First-principles data

Calculations on Ag at the Au position (next to 6 Al and 3 Sc) in AlAuSc (P-62c) (1 of 12 replaced) with hybrid DFT (HSE06) (remark: doubtful) yield a substitution energy E_sub of 1.03 eV.